Simulation summary

HSE06 run on SrCeCuSeS2 (space group Cmcm) finished: calculated VBM–CBM gap = 2.28 eV
r2SCAN run on Mg5AgAl (space group C2/c) finished: Re(ε) at 633 nm = -31, imaginary permittivity ε″ at 633 nm = 18
r2SCAN run on MgRhAuIn (space group P4mm) finished: unscreened plasma frequency = 5.75 eV, RMS Fermi velocity = 7.97 ×10⁵ m/s, ρ0 × λ = 12.5 ×10⁻¹⁶ Ω m², minimum plasma frequency = 5.37 eV, ħω_p (max) = 6.44 eV, ρλ along the most favorable axis = 9.64 ×10⁻¹⁶ Ω m²
HSE06 run on KVMoF6 (space group P312) finished: calculated VBM–CBM gap = 3.52 eV